Computed values

crystal & symmetry & case & method & remark & result \\
\hline
α-Al₂O₃ & R3̄c & lanthanum-on-aluminum substitution neighboring a lanthanum-on-aluminum substitution, q = 0 & DFT-r2SCAN & such values missed their lab check & initial-state O 1s binding-energy shift from the perfect crystal (one atom 1.4 Å from the defect's centre) -0.78 eV; initial-state O 1s binding-energy shift from the perfect crystal (one atom 1.8 Å from the defect's centre) 0.04 eV; initial-state O 1s binding-energy shift from the perfect crystal (one atom 2.2 Å from the defect's centre) -0.17 eV; initial-state O 1s binding-energy shift from the perfect crystal (one atom 2.4 Å from the defect's centre) 0.45 eV; initial-state O 1s binding-energy shift from the perfect crystal (one atom 2.8 Å from the defect's centre) -0.41 eV; initial-state O 1s binding-energy shift from the perfect crystal (one atom 2.9 Å from the defect's centre) -0.37 eV \\
ordered Ga₀.₂₅Al₀.₇₅P & P4̄3m & arsenic-on-aluminum substitution, chemically ordered alloy & r²SCAN with HSE06 band edges & such peaks were too low in GaN & emission peak if radiative (electron capture at charge +2) 1.18 eV \\
amorphous ternary oxide containing gallium and zinc in a mole ratio of 1 to 2 & - & Zn atom (bonded to 4 O; 3.50 Å from the defect) at an O vacancy (charge +2; the missing O was bonded to 1 Ga and 2 Zn; nearest metals Zn at 2.4 Å, Ga at 2.4 Å, Zn at 3.0 Å, Zn at 3.2 Å and Zn at 3.5 Å) & LAK on r²SCAN geometries & such values missed their lab check; a learned potential made the glass; the sign means little, as η is near 1 & quadrupole coupling C_Q of ⁶⁷Zn 32.1 MHz \\
zinc-blende AsGa & - & hydrogen at an interstitial site neighboring a nitrogen-on-arsenic substitution, charge 0, spin 1/2, about C3v symmetry, nucleus: Ga with 4 As at 2.44 to 2.45 Å, 3.9 Å from the atom with the most spin, mean of 3 alike & r²SCAN on HSE06 geometries & the isotropic part lacks core polarization; in a test radical the isotropic part was over 25% off the all-electron value & isotropic ⁶⁹Ga hyperfine coupling a 126 MHz; axial ⁶⁹Ga hyperfine coupling b (A∥ = a + 2b) 6.06 MHz \\
amorphous ternary oxide containing indium and zinc in a mole ratio of 2 to 1 & - & O atom (bonded to 2 In and 1 Zn at 1.96 to 2.18 Å), defect-free, melt-quenched sample 8 & r²SCAN with semicore states & such values missed their lab check; a learned potential made the glass & quadrupole coupling C_Q of ¹⁷O -4.71 MHz \\
F-43m GaSb host with cadmium incorporated at 3.12% of the gallium lattice positions (5.5×10²⁰ cm⁻³) & - & ordered doping with neutral centers, lattice parameters constrained to undoped r2SCAN+rVV10 values, excluding spin-orbit coupling & LAK on r²SCAN geometries & the same calculation in HSE06 missed its lab check & calculated change in the band gap on doping (between the host-like band edges) -0.043 eV \\
As₂Se₃ & C2/m & iridium-on-arsenic substitution, at the 4i position with 6 Se nearest neighbours at 2.68 Å on average & r²SCAN+rVV10 with HSE06 band edges & a further charge may be stable; this method missed its lab check & only stable charge 0.00 e \\
Cl/Ta(110) with 6.5 Cl atoms nm⁻² adsorbed on the originally clean surface & - & lateral cell area of 0.92 nm² & r²SCAN+rVV10 & - & mean Bader charge (added Cl bonded to 3 Ta) -0.70 e; mean Cl-Ta bond length (added Cl bonded to 3 Ta) 2.564 Å \\
Nb/Al(100), single adatom at a close-packed step & - & - & DFT-PBEsol & the same calculation in r2SCAN+rVV10 missed its lab check on barriers; the adatom is metastable, as it's lower once it enters or rearranges the surface; it may sink or react before it hops; functionals disagree on its spin & hopping barrier along the step's foot 0.216 eV; barrier for descending the step by a hop, from its upper edge 1.988 eV; barrier for descending the step by exchange, from its upper edge 0.022 eV \\
amorphous ternary oxide containing gallium and zinc in a mole ratio of 1 to 5 & - & O atom (neighbours Ga at 1.81 Å (which has 4 O), Ga at 1.86 Å (3 O), Zn at 1.98 Å (4 O); 3.56 Å from the defect) at an O vacancy holding one H (charge 0; as H on metal; the missing O was bonded to 1 Ga and 3 Zn; nearest metals Zn at 1.6 Å, Ga at 1.9 Å, Zn at 2.3 Å, Zn at 2.3 Å and Ga at 3.2 Å) & HSE06 on r²SCAN geometries & not checked against measurements; a learned potential made the glass; it may ionize in a larger cell; this form is never the stable one in HSE06 & isotropic ¹⁷O hyperfine coupling -66.3 MHz; principal ¹⁷O hyperfine value (smallest in size) -55.6 MHz; principal ¹⁷O hyperfine value (middle in size) -56.5 MHz; principal ¹⁷O hyperfine value (largest in size) -86.7 MHz \\
HF cleavage of the Si-O bond in Si(C₆H₅)(OH)₂-OSiH₃, a cluster model of a low-k film or silane monolayer, in aqueous solution & - & microsolvated by 3 extra waters, 1 mol/L etchant, associative route & r²SCAN-D4/SMD//B3LYP-D4 & this method missed its lab check; in ωB97M-V/SMD it lies below a neighboring minimum, so is no barrier from that side & Gibbs energy of the second transition state relative to the separated reactants (H transfer, 25 °C) 33.2 kJ/mol \\
(2×1) Si₀.₅Ge₀.₅(100) with one hydrogen atom chemisorbed on each atom of the surface dimers & - & etch step (*Ge)(*Si)(*SiH)GeH + HCl(g) → (*Ge)(*Si)GeHCl + *SiH2 (HCl breaking the Ge-Si dimer bond), bond cleavage at the Ge initially bound to H (1.54 Å), Si (2.40 Å), Si (2.46 Å) and Ge (2.44 Å), the broken bond being 2.46 Å long, 1.22 nm² cell & HSE06-D3(BJ)//r²SCAN+rVV10 & its k-points omit Γ, so the gap may be too wide; one random arrangement of the alloy & calculated gap of the thin slab with its surface states (before the step) 2.07 eV; highest occupied level of the slab (before the step, relative to vacuum) -5.26 eV; lowest unoccupied level of the slab (before the step, relative to vacuum) -3.19 eV; calculated gap of the thin slab with its surface states (at the transition state) 2.00 eV; calculated gap of the thin slab with its surface states (with the products adsorbed) 2.15 eV \\
wurtzite AlN & - & osmium-on-aluminum substitution, charge 0, spin 1/2, about Cs symmetry, nucleus: Al with 4 N at 1.88 to 1.91 Å, 3.25 Å from the atom with the most spin & PBEsol on HSE06 geometries & the isotropic part lacks core polarization & isotropic ²⁷Al hyperfine coupling a 12.8 MHz; axial ²⁷Al hyperfine coupling b (A∥ = a + 2b) 0.76 MHz \\
the reaction Ta(CH3)3Cl2* → Ta(CH3)3Cl* + Cl* on Al-terminated Al3Ta(110) precovered with 5.0 C2H5 per nm² & - & 1.4 nm² cell & rev-vdW-DF2 & this method missed its lab check on clean surfaces' barriers; the barrier may be too high, as the path starts above the reactants' lowest state; the layer rearranges into a higher form than its reference, and a lower one may exist & activation barrier from the adsorbed reactant 1.15 eV; energy of the transition state relative to the gas-phase reactant 0.72 eV \\
intermediate in the gas-phase exchange of ligands between WHF₅ and BH₃ to give WH₂F₄ and BH₂F & - & singlet state, old and new bonds both present & ωB97X-D3(BJ) & - & B-F distance (bond that the reaction forms) 1.48 Å; B-F Mayer bond order (bond that the reaction forms) 0.68 \\
(CH₃)₂NNH₂ adsorbed on Ru(0001) with an F precoverage of 11.8 nm⁻² & - & simulation cell of 1.02 nm² in the surface plane & rev-vdW-DF2 & this method missed its lab check on clean surfaces & adsorption energy (negative if bound) -2.20 eV; change in adsorption energy from the clean surface (positive if weaker) -0.40 eV \\
the gas-phase dissociative ionization e⁻ + MnCp(C2Me2)(CO) → Mn(C2Me2)(CO) + Cp⁺ + 2 e⁻ & - & C2Me2: 2-butyne & B2GP-PLYP-D3(BJ)//ωB97X-D3(BJ) & not checked against measurements; a ground state's spin is unsure; spin-contaminated & thermochemical threshold energy at 0 K 12.00 eV \\
otherwise hydrogen-covered silicon (110) face & - & band of the bend of SiH bonded to Ge and two Si (2 modes per cell) at the reacting site after the step GeH4(g) → GeH3* + H* (at two bonded surface atoms (bare Ge and bare Ge)), lateral cell size 1.3 nm² & DFT-PBEsol & not checked against measurements; the product may have lower forms; rough, from few k-points & infrared intensity (per cell, summed over both in-plane directions) 540 km/mol \\
single Mn adatom on 3%-biaxially-tensile-strained monolayer MoS₂ & - & - & HSE06//r²SCAN+rVV10 & the same calculation in r2SCAN+rVV10 missed its lab check on barriers; the program warned about an electronic state; may depend on the cell and k-mesh; assumes that the spin changes freely along the path; functionals disagree on its spin & hopping diffusion barrier in the easiest direction 0.210 eV \\
α-quartz O₂Si & P3₂21 & fluorine at an interstitial site neighboring a nitrogen-on-oxygen substitution, N↑ − N↓ equivalent to 1 μB at q = -1 and 0 μB at q = -2 & DD-r²SCAN & it has rearranged away from the named sites; the pair isn't bound at some charges; such values missed their lab check & relaxation energy (charge -1, from the geometry of charge -2) 1.65 eV; relaxation energy (charge -2, from the geometry of charge -1) 2.55 eV \\
amorphous HfO₂ with 6.7 F atoms/nm² & - & C atom (bonded to 2 O and C) of intact adsorbed acetic acid, θ = 0.84 nm⁻² & r²SCAN on r²SCAN+rVV10 geometries & one small patch, and a learned potential made the glass; the surface is metastable, as it has a lower form; at best metastable, as a reacted form is lower; a bond of the surface opens; less sure, as electrons probably drifted into a level that the hole pulls down & Bader charge of C (with the core hole, counting its charge) 0.45 e; adsorbate's gain of Bader electrons with the core hole (which overstates the charge transfer) 0.39 \\
ordered Mg₀.₁₂₅Zn₀.₈₇₅Se & F4̄3m & tin-on-magnesium substitution, chemically ordered alloy & DFT-r2SCAN & - & distance from the Sn atom to its nearest neighbour, Se (charge 0) 2.78 Å; displacement of the Sn atom from the lattice site (charge 0) 0.66 Å \\
4-layer stack of MoSi2N4 in AbBcBbA CaAbAaC AbBcBbA BcCaCcB stacking & - & stacking sequence read from the bottom up, capital letters denote anions & DFT (LDA) & not checked against measurements & lattice constant (fixed at the lone layer's) 2.878 Å; electrostatic potential step (vacuum above minus below) 136.5 mV; out-of-plane 2D polarization (positive upward) 1.209 pC/m \\
Si2H6 adsorbed on Si-terminated C54-TiSi2(111) precovered with 15.4 F per nm² & - & 1.36 nm² cell & rev-vdW-DF2 & this method missed its lab check on clean surfaces; the surface itself rearranges; the layer rearranges into a lower form than its reference; it may split as it lands; an adsorbed state may be short-lived; the layer has a lower arrangement that the search missed; may include a further rebuilding of the surface; it binds differently on the clean surface & change in adsorption energy from the clean surface (positive if weaker) 0.27 eV \\